Calculated properties

| compound | space group | theory | remark | mixing energy relative to PbSnSSe and ZnSnSSe in the P2/m structure [meV per atom] |
|---|---|---|---|---|
| monoclinic ZnPbSn₂S₂Se₂ | No. 10 | DFT (PBEsol) | doubtful: the cell and its end members may not have kept one structure | 57.21 |